According to PBE, AgAl$_3$ (Pm$\bar{3}$m, No. 221) has a density of 4.625 g/cm³, a mean distance to the nearest neighbour of 2.883 Å, a lattice constant a of 4.077 Å and a shortest distance from Ag to another atom of 2.883 Å. According to PBE, PbGeSeTe (R3m, No. 160) (remark: doubtful: it includes the strain energy of another functional's geometry) has a formation energy of -0.3 eV per atom. According to PBE, Li$_2$As$_3$ (C2/m, No. 12) has a mean distance from the As site to its first shell of neighbours of 2.490 Å. At the PBE level, CdMnSSe (P3m1) (no spin) shows an energy relative to the ferromagnetic start of 1669 meV per Mn atom. At the MEAM (force field) level, Mn$_3$FeNi$_{12}$ (P4/mmm, No. 123) (biaxial ε$_∥$ = +1.5%, (001) plane) shows an energy relative to the unstrained cell of 3.426 meV/atom and a mean in-plane stress, positive in tension of 3.171 GPa. At the optB88-vdW level, a freestanding sheet of Sc$_2$SeTe$_2$ (remark: doubtful) shows an electron affinity of 4.9 eV. According to PBEsol, marcasite-type RuP2 (Pnnm) has a bulk modulus of 208 GPa. At the r2SCAN level, LiAgCl2 (R-3m) (-2% uniaxial strain along [0001]) shows a mean electron effective mass of 0.41 electron masses. According to PBE, inverse perovskite Ba3PbO (Pm-3m) (remark: doubtful) has a shear modulus (Hill average) of 25.54 GPa, a Young's modulus (Hill average) of 61.32 GPa, an elastic constant C11 of 64.21 GPa, an elastic constant C12 of 19.08 GPa, an elastic constant C44 of 27.74 GPa and a Poisson's ratio (Hill average) of 0.201. According to PBE, Lu$_2$PtCoC$_2$ (Pmmm, No. 47) has a volume of 15 Å³ per atom. At the optB88-vdW level, Cs₂AgBiCl₆ (No. 225) (fixed Cs₂AgInCl₆ cell) shows a lowest optical phonon at the zone centre (negative if imaginary) of -40.43 cm⁻¹. At the PBEsol level, AuInSn (Cm, No. 8) (remark: doubtful: it includes the strain energy of another functional's geometry) shows a formation energy of -0.2 eV per atom.